First-principles data

Q: What does HSE06 ΔSCF on r²SCAN+rVV10 geometries give for a surface As atom (bonded to Ga, and to F and Cl of the adsorbate; 2.0 Å above the adsorbate-free surface's top heavy atom) beside reacted ClF3 (split into Cl (on As), F (on As) and 2 × F (on Ga)) on bare GaAs(110) (coverage 0.74 per nm²) (remark: its lab check passed, but had no case like this; its calibration, in a metal, may not carry over; other products may be lower)?
A: The core-level As 3d5/2 binding energy (from the vacuum level of the adsorbate-free surface, calibrated to one measured line) is 47.93 eV.

Task: estimate the r²SCAN ΔSCF on r²SCAN+rVV10 geometries result for a surface As atom (bonded to 2 Ga and In, and to Ga of the adsorbate; 0.4 Å below the adsorbate-free surface's top heavy atom) beside reacted GaMe3 (split into C2H6Ga (on As) and CH3 (on Ga)) on bare In0.5Ga0.5As(110) (coverage 0.69 per nm²) (remark: its lab check passed, but had no case like this; the alloy is an ordered stand-in; its calibration, in a metal, may not carry over; other products may be lower).
Answer: core-level As 3d5/2 binding energy (from the vacuum level of the adsorbate-free surface, calibrated to one measured line) 45.68 eV